Calculated properties

Compound & Case & Method & Distortion energy of the surface on adsorption [eV] & Distortion energy of the adsorbate, E$_{dist}$,ads [eV] & Adsorbate-slab interaction energy, excluding deformation energies [eV] & E$_c$^nl contribution to E$_{ads}$ [eV] \\
\hline
AlMe2F adsorbed on α-cristobalite SiO2(101) with 4.9 single silanols per nm² & non-dissociative adsorption, θ = 0.61 nm⁻² & r2SCAN+rVV10 & 0.40 & 0.34 & -2.34 & -0.22 \\